Compound & Space group & Case & Method & Volume that one added H atom takes up [Å³] & Change of the cell's net moment with one H atom added [μB] \\
\hline
Sr4Bi6O19 & I23 & H_i & r2SCAN & -1.8 & 0.00 \\
MgHg2Se3 & Imm2 & interstitial H & r²SCAN+rVV10 & 21.6 & 0.00 \\